First-principles data

Mg2Ga2O2Se3 [P-3m1] / rev-vdW-DF2 (remark: without LO-TO splitting) / ω_max(Γ) 681 1/cm
Co₃CuAl₂ [P3m1] / MACE-MPA-0 (machine-learned potential) / modulus of rigidity (Hill average) 63.34 GPa / E_Hill 165.4 GPa / C11 240.4 GPa / C12 97.63 GPa / C13 82.78 GPa / C33 269.2 GPa
Ni₇Ga [I4/mmm], constrained to the Fe₇Ga lattice / rMS-RPBEl / net magnetic moment μ 0.34 μB per atom
Rb₂SeI₆ [Fm3̄m] / GGA-PBEsol / volume per atom 39.5 Å³/atom